Calculated properties

When a Zn atom (bonded to 4 O; to 3 O without the defect; 2.80 Å from the defect) at an O vacancy holding one H (charge +1; as H on metal; the missing O was bonded to 1 In and 3 Zn; nearest metals Zn at 1.9 Å, In at 2.1 Å, Zn at 2.3 Å, Zn at 2.8 Å and Zn at 3.2 Å) in amorphous In-Zn oxide (In:Zn = 1:3) is calculated with DFT (r2SCAN) (remark: such values missed their lab check; a learned potential made the glass), the ⁶⁷Zn quadrupole coupling C_Q (eQV_zz/h) is -35.1 MHz and the EFG asymmetry parameter η is 0.67. When an N atom (bonded to 6 Ti at 2.09 to 2.15 Å; 3.0 Å from the defect's centre; 2.1 Å into the electrode from the electrode's outer plane) at an N vacancy (4.2 Å into the electrode from the electrode's outer plane) in a stack of TiN(001)/a-HfO2/TiN(001) stack is calculated with PBEsol ΔSCF on r2SCAN geometries (remark: atoms' shifts narrowly missed their lab check; one small model of the interface; the stack has a lower, rebuilt form), the ΔBE (N 1s, same atom, with defect minus without) is 0.05 eV, the initial-state contribution to the N 1s core-level shift relative to the same atom without the defect is 0.03 eV and the final-state (screening) contribution to the N 1s binding energy shift relative to the same atom in the defect-free structure is 0.02 eV. We ran PBEsol on rescaled r2SCAN geometries on an interstitial hydrogen atom paired with a substitutional sulfur atom on the copper site in Cu in Fm-3m, cubic (108-site supercell, 3.19 Å apart, sharing 3 host neighbours, H beside 6 Cu) (remark: not checked against measurements) and found that its pair binding energy (positive when binding is favorable) is 0.007 eV. When the reaction AlF2* → AlF* + F* on Al-terminated Al3Ta(110) is calculated with harmonic transition-state theory on rev-vdW-DF2 (remark: this method missed its lab check on barriers), the decadic logarithm of the forward rate coefficient in s⁻¹ at 200 °C is 6.2, the decadic logarithm of the forward rate coefficient in s⁻¹ at 300 °C is 7.5, the decadic logarithm of the forward rate coefficient in s⁻¹ at 400 °C is 8.3 and the log10 k_b (s⁻¹ per site, unit coverages) at 300 °C is 12.8. We ran ωB97M-V/C-PCM//B3LYP-D4 on the Ge-Ge bond-breaking step in germanium etching by aqueous F⁻ (cluster model Ge(OH)3-GeH3) (3 further explicit waters, etchant at 1 mol/L, associative path) (remark: this method missed its lab check; the change with temperature is unreliable; ωB97M-V's barriers for Ge and SiGe are far above those from measured etch rates) and found that its log10 of the Eyring rate constant per bond (s⁻¹) at 80 °C and 1 M etchant is -5.5. We ran DD-RSH-CAM on Se on C's site in C in Fd-3m and found that its minimum Se–C interatomic distance in charge state +2 is 1.77 Å, its Se off-site displacement, q = +2 is 0.01 Å, its minimum Se–C interatomic distance in charge state +1 is 1.78 Å, its Se off-site displacement, q = +1 is 0.12 Å, its minimum Se–C interatomic distance in charge state 0 is 1.81 Å and its Se off-site displacement, q = 0 is 0.22 Å. When an isolated slab with 8 metal-atom layers built from bulk ferroelectric Pca21 ZrO2 in the (001) orientation (polar axis c, 1×2 cell, with 1 × (O²⁻ added on the positive face and O²⁻ taken off on the negative face) per 53 Å² cell) is calculated with one-shot HSE06 on r2SCAN+rVV10 orbitals and geometries (remark: this method missed its lab check; the k-mesh can miss a band edge), the ionization energy from the bulk VBM at the positive polar surface is 8.47 eV and the ionisation energy from the bulk band edge (polarisation's negative face) is 8.61 eV. We ran r2SCAN+rVV10 on a substrate-free HfO2 film 4 cation layers thick, cut parallel to the (111) plane of the monoclinic P21/c crystal (bare) (remark: the same calculation in HSE06 missed its lab check; the k-mesh can miss a band edge) and found that its bulk-referenced ionization potential (average of the two surfaces) is 7.38 eV. We ran HSE06-D3(BJ)//r2SCAN+rVV10 on the reaction Ru(tmm)(CO)3 → Ru(tmm)(CO)2* + CO (Ru(tmm)(CO)3 = tricarbonyl(trimethylenemethane)ruthenium) at a full inhibitor layer of acetylacetone (enol) (bound by Hacac + NH2* → C5H7O2* + NH3; 3.4 per nm²), less one molecule per cell, on amorphous Si3N4 with 4.3 NH2 and 4.3 NH per nm² (1.16 nm² cell) (remark: not checked against measurements; its edge-sharing tetrahedra may be unusually reactive; one patch of a glass that a learned potential made; the slab has a lower form) and found that its final-state energy with products adsorbed, relative to reactants at infinite separation is 1.33 eV and its reaction energy between isolated reactants and isolated products is 1.53 eV. We ran HSE06 on r2SCAN geometries on an In atom (bonded to 5 O; to 6 O without the defect; 2.22 Å from the defect) at an O vacancy (charge +2; the missing O was bonded to 2 In and 1 Zn; nearest metals In at 2.2 Å, In at 2.4 Å, Zn at 2.6 Å, Zn at 3.7 Å and Zn at 3.7 Å) in a-InGaZnO4 (low density, 5.53 g/cc) (remark: such values missed their lab check, which had only other elements; a learned potential made the glass) and found that its quadrupole coupling constant C_Q of ¹¹⁵In is -286 MHz. We ran r2SCAN+rVV10//rev-vdW-DF2 on the reaction HI* + O* → OH* + I* on Ni/Si-terminated NiSi(010) (axes b < a < c) (remark: the same calculation in rev-vdW-DF2 missed its lab check; a lower minimum lies just before the saddle) and found that its activation energy E_a (reference: reactants adsorbed separately) is 0.12 eV. We ran HSE06 on r2SCAN geometries on an In atom (bonded to 6 O at 2.14 to 2.36 Å) in amorphous indium gallium zinc oxide with an atomic ratio of In:Ga:Zn = 1:2:1 (defect-free, quenched sample 2) (remark: such values missed their lab check, which had only other elements; a learned potential made the glass) and found that its quadrupole coupling constant C_Q of ¹¹⁵In is 261 MHz.